{"formula": "Zn2Si3O8", "sg": "C2/m", "case": "neutral Zn vacancy, 26-atom cell, from the pure elements", "xc": "SevenNet-l3i5 (machine-learned potential)", "defect formation energy [eV]": 4.33}
{"formula": "Sr4BiBr5", "sg": "#12", "case": "neutral vacant Br site (site 2 of 3), 30-atom supercell, elemental reference states", "xc": "MACE-MPA-0 (machine-learned potential)", "defect formation energy [eV]": 3.81}
{"formula": "alpha-iron(II) molybdate", "case": "neutral vacant O site (site 4 of 5), 24-atom supercell, elemental reference states", "xc": "r2SCAN", "remark": "doubtful", "defect formation energy [eV]": 4.48}
{"formula": "Zr2WMo3", "sg": "#166", "case": "neutral W on the Zr site, 24-atom supercell, elemental reference states", "xc": "r2SCAN", "defect formation energy [eV]": 1.74}
{"formula": "Zr2Pd2Cu2GaAl", "sg": "#115", "case": "neutral Ga on the Al site, 32-atom supercell, elemental reference states", "xc": "PET-OMAD-S (machine-learned potential)", "defect formation energy [eV]": 0.20}
{"formula": "Pb5Sn3Te8", "sg": "#65", "case": "neutral vacant Pb site (site 1 of 3), 32-atom supercell, elemental reference states", "xc": "optB88-vdW", "remark": "doubtful: it includes the strain energy of another functional's geometry", "defect formation energy [eV]": 1.89}
{"formula": "Ti10Si7", "sg": "P-31m", "case": "neutral Si interstitial, 34-atom cell, Si-rich", "xc": "r2SCAN", "defect formation energy [eV]": -0.32}
{"formula": "In4As3Sb", "sg": "Pmm2", "case": "neutral In vacancy (next to 3 As and 1 Sb), 32-atom cell, from the pure elements", "xc": "HSE06", "remark": "doubtful: it includes the strain energy of another functional's geometry", "defect formation energy [eV]": 3.96}
{"formula": "RbGeO6I", "sg": "#149", "case": "neutral interstitial Ge, 27-atom supercell, elemental reference states", "xc": "OFR2", "remark": "doubtful: it includes the strain energy of another functional's geometry", "defect formation energy [eV]": 0.52}
{"formula": "Zr2RuGe2", "sg": "#127", "case": "neutral vacant Ge site, 30-atom supercell, elemental reference states", "xc": "PBEsol", "defect formation energy [eV]": 3.31}
{"formula": "InGaSSe", "sg": "#12", "case": "neutral interstitial In, 24-atom supercell, elemental reference states", "xc": "r²SCAN+D3(BJ)", "defect formation energy [eV]": 2.11}
{"formula": "In3Ga5P6As2", "sg": "#160", "case": "neutral vacant In site (site 2 of 3), 48-atom supercell, elemental reference states", "xc": "r2SCAN", "defect formation energy [eV]": 3.97}
{"formula": "MgCd3Hg3Te7", "sg": "Cm", "case": "neutral Te-on-Hg antisite (site 3 of 3), 42-atom cell, from the pure elements", "xc": "AM05", "remark": "doubtful: it includes the strain energy of another functional's geometry", "defect formation energy [eV]": 1.54}
{"formula": "Hf3Ti2Se10", "sg": "P-3m1", "case": "neutral Se vacancy (site 1 of 5), 45-atom cell, from the pure elements", "xc": "MACE-MPA-0+D3(BJ) (machine-learned potential)", "defect formation energy [eV]": 3.18}
{"formula": "EuGe2-type barium disilicide", "case": "neutral C interstitial, supercell of 27 atoms, under silicon-rich conditions", "xc": "PBEsol", "defect formation energy [eV]": 2.24}
{"formula": "InGa2Al5N8", "sg": "#25", "case": "neutral vacant N site (site 3 of 6), 32-atom supercell, elemental reference states", "xc": "SevenNet-l3i5 (machine-learned potential)", "defect formation energy [eV]": 2.97}